MACE-MPA-0 (machine-learned potential) predicts that the (100) surface of LaSnO [P4/nmm] (8.1 Å film) has a specific surface energy of 0.65 J m⁻².
HSEsol gives the (010) facet of CaPb4S5 [#71] (8.8 Å film) (remark: doubtful: it includes the strain energy of another functional's geometry) a specific surface energy of 0.34 J m⁻².
hybrid DFT (HSE06) predicts that the (001) facet of Al2Mo [#63] (11.0 Å film) (remark: doubtful: it includes the strain energy of another functional's geometry) has a specific surface energy of 2.48 J m⁻².
hybrid DFT (HSE06) gives the (100) facet of GeNiZr [#62] (13.0 Å film) (remark: doubtful: it includes the strain energy of another functional's geometry) a specific surface energy of 2.39 J m⁻².
optPBE-vdW gives the (110) facet of AlCuNi2 [#47] (10.3 Å film) a specific surface energy of 1.67 J m⁻².
DFT-PBEsol predicts that the (001) facet of OV [#129] (13.4 Å film) has a specific surface energy of 0.54 J m⁻².
WC gives the (100) facet of RhTa [#51] (20.4 Å film) (remark: doubtful: it includes the strain energy of another functional's geometry) a specific surface energy of 2.50 J m⁻².
hybrid DFT (HSE06) predicts that the (100) facet of CoNiRu [#107] (10.2 Å film) (remark: doubtful: it includes the strain energy of another functional's geometry) has a specific surface energy of 2.13 J m⁻².